DFT (r2SCAN) gives Ni at the coincidence-site-lattice interface Ru(0001)/β-Si$_3$N$_4$(0001) (preferred site, area per solute 1.58 nm², surface cell ratio 25:3, relative rotation 30°, residual Si$_3$N$_4$ strain 2.6% / 2.6%) (remark: an idealized interface, with no sites tried inside the Si3N4) a d$_{min}$(Ni-Si) at the Ni solute of 2.18 Å, a d$_{min}$(Ni-Ru) at the Ni solute of 2.51 Å, a d$_{min}$(Ni-N) at the Ni solute of 3.01 Å, a Bader charge on the Ni solute atom of -0.36 e, a Hirshfeld-projected local moment on the Ni impurity atom of 0.00 μ_B and an atomic volume of the Ni solute (Voronoi) of 12.9 Å^3. DFT (r2SCAN) gives Ni replacing Ti at the (011) twin boundary in C54-phase TiSi$_2$ (most stable site, one solute atom per 1.13 nm², with a the shortest axis and c the longest) a d$_{min}$(Ni-Si) at the Ni solute of 2.48 Å, a d$_{min}$(Ni-Ti) at the Ni solute of 3.14 Å, a Bader charge on the Ni solute atom of -0.08 e and an atomic volume of the Ni solute (Voronoi) of 15.2 Å^3.